Calculated properties

monolayer NbOBr2 in the NbOI2 structure, +2% strain along the M–O chain axis only, halide-bridged axis clamped, geometry relaxed from a polar starting point by r2SCAN+rVV10 (remark: not checked against measurements) -> min. Nb-O bond length (Nb CN 6) 1.79 Å, max. Nb-O distance (Nb CN = 6) 2.15 Å, min. Nb-Br bond length (Nb CN 6) 2.59 Å, max. Nb-Br distance (Nb CN = 6) 2.68 Å
Si–Si oxidation reaction between the HO2⁻ anion and the SiF3–SiH(SiH3)2 molecular cluster model of silicon in water, with 3 extra water molecules treated explicitly, 1 mol L⁻¹ etchant, oxidation via a multistep mechanism by LC-ωPBE-D3(BJ)/SMD//B3LYP-D4 (remark: this method missed its lab check; no saddle was found, so a constrained structure stands in for it) -> G(TS1) − G(separated reactants) for Si–O formation at 25 °C 24.3 kJ/mol
oxidation of the Si-Si linkage in SiH(OH)2-SiH3 (a molecular model of silicon) in aqueous media with H2SO5 as the oxidant, microsolvated by 3 additional waters, 1 M etchant with its components preassociated, oxidation in a single step by ωB97M-V/SMD//B3LYP-D4 (remark: this method missed its lab check; the change with temperature is unreliable) -> maximum Gibbs energy rise from the reactants or any minimum to a later transition state at 80 °C 91.6 kJ/mol, lg(k/s⁻¹) per bond from Eyring theory at 80 °C and c(preassociated etchant) = 1 mol/L -0.7, maximum Gibbs energy rise from the reactants or any minimum to a later transition state at 130 °C 101.5 kJ/mol, lg(k/s⁻¹) per bond from Eyring theory at 130 °C and c(preassociated etchant) = 1 mol/L -0.2
HfSiO4 (space group I41/amd), Mg on Si's site, with the pure elements as reservoirs by DFT-HSE06 (remark: not checked against measurements) -> formation energy (EF = Eg/2) 3.48 eV, most stable charge state with the Fermi level at midgap -2 e, formation energy at the VBM for charge state +2 4.57 eV, formation energy at the VBM for charge state +1 5.61 eV, formation energy at the VBM for charge state -2 10.72 eV